DFT results

1. Br1 Ga1 O4 Sb2 (space group P4/mmm): MACE-MPA-0 (machine-learned potential) volume 15.3 Å³ per atom
2. Mg1 Se2 Zn1 (space group R-3m): PBEsol shear modulus (Hill average) 35.49 GPa, Young's modulus (Hill average) 91.68 GPa, elastic constant C11 124.6 GPa, elastic constant C12 51.95 GPa, elastic constant C13 43.21 GPa
3. Ca1 Ge1 Zn1 (space group P4/nmm): r²SCAN density of states within about 0.2 eV of the Fermi level 0.171 states/eV per atom, resistivity times mean free path, ρλ (mean over directions) 61.08 10⁻¹⁶ Ω m², resistivity times mean free path, ρλ (in the basal plane) 44.53 10⁻¹⁶ Ω m²
4. Hg3 Mg1 Se1 Te3 (space group R3m), (0001) biaxial strain, ε = -1.6%: r²SCAN energy relative to the unstrained cell 3.990 meV/atom, mean in-plane stress, positive in tension -1.200 GPa
5. La1 Lu1 O8 Ta2 (space group C2): HSE06 calculated smallest direct gap 5.868 eV
6. Al3 Ti1 (space group Pmmm): rev-vdW-DF2 volume 16.2 Å³ per atom
7. BaPdAlIn (space group R3m), on the lattice of BaPdZnIn: r²SCAN (remark: without LO-TO splitting) highest zone-center phonon frequency 265 cm⁻¹
8. MgScTiCSn (space group Pmmm), +1.5% uniaxial strain along [010]: LDA volume 16.3 Å³ per atom
9. Au2 Pd1 Zn2 (space group R-3m), under biaxial strain of -1.5% in the (0001) plane, other dimensions fixed: HSE06 (remark: without LO-TO splitting) highest zone-center phonon frequency 193 cm⁻¹
10. Bi1 Ir1 O6 Sr2 (space group P-1): r²SCAN (remark: not the ground state; doubtful) net magnetic moment 0.20 μB per atom
11. K3 Rb3 S1 Se3 Te2 (space group R3): PET-OMat-S (machine-learned potential) formation energy -0.90 eV per atom
12. wurtzite CdTe, under biaxial strain of +1.5% in the (11-20) plane, other dimensions fixed: r²SCAN mean distance to the nearest neighbour 2.864 Å, shortest distance from Cd to its first shell of neighbours 2.864 Å, longest distance from Cd to its first shell of neighbours 2.877 Å
13. Cd3 S4 Sn1 (space group P4/mmm), at the lattice parameters of Pb3SnS4: r²SCAN density of states within about 0.2 eV of the Fermi level 0.081 states/eV per atom
14. Hf2Ge (space group I4/mcm), -3% biaxial strain in the (001) plane: PET-OMat-S (machine-learned potential) energy relative to the unstrained cell 29.42 meV/atom, mean in-plane stress, positive in tension -7.881 GPa
15. Al3 Ga1 In2 N6 (space group P31m): evGW0@PBEsol calculated band gap 2.70 eV
16. Sn2SiC3 (space group Imm2): r²SCAN mean distance from Sn to its 4 nearest neighbours 2.173 Å
17. rutile VO2: HSE12s (remark: without LO-TO splitting) highest zone-center phonon frequency 846 cm⁻¹ [measured: VO2 (low-temperature phase, P21/c): highest zone-centre phonon = 710 cm⁻¹ (infrared-active, E perpendicular to a_m, infrared spectroscopy)]
18. NbRu3Si4 (space group R3), on the lattice of NbCo3Si4: r²SCAN mean distance to the nearest neighbour 2.342 Å, mean distance from the Ru site to its 13 nearest neighbours 2.633 Å
19. Ir1 Ta1 (space group P4/mmm): HSE06 lowest optical phonon at the zone centre (negative if imaginary) 125.8 cm⁻¹
20. GdGaO3 (space group C2/m): HISS calculated band gap 5.74 eV
21. B1 Cu2 Ga1 S4 (space group I-4): r²SCAN (remark: doubtful) mean electron effective mass 0.38 electron masses
22. Ba1 O8 S2 Sr1 (space group R-3): PBEsol lowest optical phonon at the zone centre (negative if imaginary) 66.37 cm⁻¹
23. Mo3S5Se (space group P3m1): r2SCAN+D3(BJ)-ATM volume 18.5 Å³ per atom
24. γ-H2CdO2: G0W0+BSE refractive index at 589 nm with excitons 1.907 [measured: H2CdO2 (P-3m1): refractive index = 1.7 (at 589 nm, least principal value)]
25. NiAs-type TiAs (space group P63/mmc): rev-vdW-DF2 volume 17.8 Å³ per atom
26. Al1 B1 S4 Zn1 (space group I-4): PBEsol static dielectric constant 8.3
27. Br1 I1 Sn1 (space group C2/m): r2SCAN+rVV10 lowest optical phonon at the zone centre (negative if imaginary) 27.17 cm⁻¹
28. YAgSe2 (space group P212121): PET-OMat-S (machine-learned potential) lowest optical phonon at the zone centre (negative if imaginary) 31.93 cm⁻¹
29. Ba1 Cu1 Ga1 Pd1 (space group R3m), (0001) biaxial strain, ε = -3%: HSE06 (remark: doubtful) energy relative to the unstrained cell 21.13 meV/atom
30. Ag1 Au1 Mg1 Y1 (space group F-43m): PBEsol density of states within about 0.2 eV of the Fermi level 0.626 states/eV per atom, mean Fermi velocity 5.900 10⁵ m/s, shear modulus (Hill average) 20.85 GPa, Young's modulus (Hill average) 57.81 GPa, elastic constant C11 109.4 GPa, elastic constant C12 72.87 GPa
31. As1 Ga3 In1 Sb3 (space group R3m), (0001) biaxial strain, ε = -1.5%: LDA volume 27.2 Å³ per atom
32. Al2 Ga2 In1 N5 (space group Imm2): SG4 (remark: doubtful: it includes the strain energy of another functional's geometry) formation energy -0.72 eV per atom